Compound & Space group & System & Functional & Remark & Axial ⁹¹Zr hyperfine coupling b (A∥ = a + 2b) [MHz] \\
\hline
monoclinic ZrO$_{2}$ & P2$_{1}$/c & Nb dopant on a Zr site, charge -1, spin 1, about C1 symmetry, nucleus: Zr with 7 O at 2.05 to 2.29 Å, 3.43 Å from the atom with the most spin & DD-PBE0 on HSE06 geometries & hardly checked against measurements for such a metal; the isotropic part lacks core polarization & 0.17 \\